Compound	Space group	Method	Result
NiCu₁₅	#187	r2SCAN meta-GGA	mean density of states in a window of roughly ±0.4 eV centred on E_F 0.382 states/eV per atom
PuSb	Pm-3m	HSE06 hybrid DFT	computed band gap 0.00 eV